Compound & Case & Method & Remark & Total energy relative to the wurtzite-structure film [meV per formula unit] \\
\hline
layered hexagonal GaN doped with 16.7 cat% Y, held flat & clamped to the wurtzite phase's (0001) plane at -1% biaxial strain, one quasi-random Ga40Y8N48 cell & HSE06 on r2SCAN+rVV10 geometries & not checked against measurements & 486.1 \\
layered hexagonal AlN doped with 33.3 cat% Lu, held flat & clamped to the wurtzite phase's (0001) plane at +3% biaxial strain, one quasi-random Al32Lu16N48 cell & r²SCAN & not checked against measurements & 164.3 \\
layered hexagonal AlN doped with 16.7 cat% Gd, held flat & clamped to the wurtzite phase's (0001) plane at +3% biaxial strain, one quasi-random Al40Gd8N48 cell & r²SCAN & not checked against measurements & 262.4 \\
layered hexagonal (held flat) GaN with La on 16.7% of the cation sites & clamped to the wurtzite phase's (0001) plane at -3% biaxial strain, one quasi-random Ga40La8N48 cell & HSE06 on r2SCAN+rVV10 geometries & not checked against measurements & 408.9 \\
layered hexagonal GaN doped with 33.3 cat% La, held flat & clamped to the wurtzite phase's (0001) plane at +2% biaxial strain, one quasi-random Ga32La16N48 cell & HSE06 on r2SCAN+rVV10 geometries & not checked against measurements & 282.4 \\
layered hexagonal Al$_{0.75}$Sc$_{0.25}$N doped with 8.33 cat% Ga, held flat & clamped to the wurtzite phase's (0001) plane at +3% biaxial strain, one quasi-random Al32Sc12Ga4N48 cell & DFT-LDA & not checked against measurements & 88.1 \\
layered hexagonal AlN doped with 33.3 cat% In, held flat & clamped to the wurtzite phase's (0001) plane at +3% biaxial strain, one quasi-random Al32In16N48 cell & HSE06 on r2SCAN+rVV10 geometries & not checked against measurements & 334.6 \\
layered hexagonal GaN doped with 8.33 cat% Lu, held flat & clamped to the wurtzite phase's (0001) plane at +2% biaxial strain, one quasi-random Ga44Lu4N48 cell & r²SCAN & not checked against measurements & 419.6 \\